ZrTi2N (Cmmm); PBEsol+DMFT; largest local d moment surviving at long times in the paramagnet: 0.061 μ_B; maximum instantaneous local moment of a d shell: 1.572 μ_B; quasiparticle mass renormalization: 1.114
Mg2ZnHg3O6 (C2/m); GGA-PBEsol; lowest zone-center optical phonon frequency (negative if imaginary): 78.51 1/cm